Formula	Space group	Method	Result
InSc2Se	P6_3/mmc, #194	r2SCAN	D_calc 5.23 g/cc; formation energy with respect to competing phases 62 meV atom⁻¹; cohesion energy 4.38 eV/atom; D(E_F) 0.61 per eV per atom
Be2YB13	C2/m, #12	r2SCAN	D_calc 3.22 g/cc; formation energy with respect to competing phases 145 meV atom⁻¹; cohesion energy 5.89 eV/atom; D(E_F) 0.06 per eV per atom
RaH2	Fm-3m	r2SCAN	D_calc 5.37 g/cc; formation energy with respect to competing phases 35 meV atom⁻¹; cohesion energy 2.55 eV/atom
TaTeSe	C2/m, #12	r2SCAN+D4	D_calc 8.69 g/cc; formation energy with respect to competing phases 31 meV atom⁻¹; D(E_F) 0.48 per eV per atom
LaHfN2	R-3m	r2SCAN	D_calc 10.04 g/cc; formation energy with respect to competing phases -13 meV atom⁻¹; cohesion energy 6.77 eV/atom; D(E_F) 0.27 per eV per atom
GaMnGe	P4/nmm, #129	r2SCAN	D_calc 6.73 g/cc; formation energy with respect to competing phases 38 meV atom⁻¹; cohesion energy 3.43 eV/atom; D(E_F) 0.43 per eV per atom
CrMnAg2Se4	R3m, #160	r2SCAN	D_calc 6.17 g/cc; formation energy with respect to competing phases 31 meV atom⁻¹; cohesion energy 3.36 eV/atom; D(E_F) 0.31 per eV per atom
Au3CuTi4	Amm2, #38	r2SCAN	D_calc 10.79 g/cc; cohesion energy 4.49 eV/atom; D(E_F) 0.794 per eV per atom
W3V2O14	R-3m, #166	r2SCAN+D4	D_calc 5.53 g/cc; formation energy with respect to competing phases 58 meV atom⁻¹
Ga2Li3N3	P3m1, #156	r2SCAN	D_calc 4.36 g/cc; formation energy with respect to competing phases 63 meV atom⁻¹; cohesion energy 3.70 eV/atom
RuTi16Mg15O48	P1, #1	r2SCAN	D_calc 4.07 g/cc; formation energy with respect to competing phases 39 meV atom⁻¹; cohesion energy 6.19 eV/atom
YbBaS2	R-3m, #166	r2SCAN+rVV10	D_calc 5.91 g/cc; formation energy with respect to competing phases 57 meV atom⁻¹; cohesion energy 5.08 eV/atom